formula  space group  theory  result
In2S2Se  R-3m  rVV10  shear modulus (Hill average) 22.79 GPa; Young's modulus (Hill average) 57.87 GPa; elastic constant C11 104.9 GPa; elastic constant C12 39.05 GPa; elastic constant C13 22.03 GPa; elastic constant C33 43.82 GPa
As2Cu2Zr  P-3m1  GGA-PBEsol  formation energy -0.50 eV/atom
Ca2CuMg3  R-3m  r²SCAN  volume 25.1 Å³/atom
NaCl2F  P4/mmm  r²SCAN  formation energy -1.41 eV/atom